First-principles data

Calculations on a surface O atom (bonded to H and Hf, and to Hf of the adsorbate; donating an H bond to O; 0.3 Å below the adsorbate-free surface's top heavy atom; one of 2 alike) beside reacted Hf(NEtMe)4 (turned into C12H33HfN4 (with H from the slab, on Hf and O)) on hydroxylated monoclinic HfO2(-111), with 2.3 terminal OH, 2.3 bridging OH and 2.3 H2O per nm² (coverage 0.76 per nm²) with r2SCAN on r2SCAN+rVV10 geometries (remark: other products may be lower) yield an initial-state Bader charge of O (no core hole) of -1.34 e, a net Bader charge of the core-ionized oxygen atom, core-hole charge included of -0.84 e and an initial-state O 1s CLS range over like atoms (max − min) of 0.28 eV.

Calculations on an O atom (bonded to Mo) of intact adsorbed MoO2Cl2 on amorphous Ta2O5 with 4.7 OH per nm² (coverage 0.79 per nm²) with r2SCAN on r2SCAN+rVV10 geometries (remark: one small patch, and a learned potential made the glass; the surface is metastable, as it has a lower form) yield an initial-state Bader charge of O (no core hole) of -0.70 e, a net Bader charge of the core-ionized oxygen atom, core-hole charge included of -0.47 e and a screening electrons gained by the adsorbate with the core hole (Bader count, which overstates charge transfer) of 0.32.